S3O4Cl6 (space group C2, monoclinic) / r²SCAN+D4 / average volume per atom 23.8 Å³ per atom
Ba2PtI2 (space group Pnma, orthorhombic) / r²SCAN+rVV10 / average volume per atom 37.9 Å³ per atom
Ti4MoSiB2 (space group I4/mcm, tetragonal) / the RPA on formation and cohesion (on PBEsol's orbitals) / E_coh (RPA) 5.60 eV per atom
CdGaAlS4 (space group I-4, tetragonal) / r²SCANh / heat of formation -1.03 eV per atom